Q: What does HSE06 give for Co at the Cr position (site 2 of 2) in SrYCr₂O₈ (I-4m2) (on 1 of 6 sublattice sites) (remark: doubtful: the run may have ended in a false, metastable or unconverged electronic or spin state)?
A: The net spin moment of the cell is 0.000 μB and the largest spin moment on one atom is 1.045 μB.